Simulation summary

compound, symmetry, case, method, density of electronic states g(E) within roughly 0.2 eV on either side of the Fermi level [states/eV per atom], maximum site-projected spin moment [Bohr magnetons], maximum magnitude of the site-projected orbital moment [Bohr magnetons]
MnZrS3, P21/m, "(100) surface, 13.9 Å film", PBEsol+SOC, 0.362, 4.177, 0.007